compound  space group  system  functional  N↑ − N↓ summed over all La atoms [electrons]  N↑ − N↓ summed over all O atoms [electrons]  N↑ − N↓ summed over all Y atoms [electrons]
hexagonal La2O3  P-3m1  Y on La's site next to Y on La's site, charge +1, spin 1/2, about Cs symmetry  PBEsol on HSE06 geometries  0.01  1.01  -0.02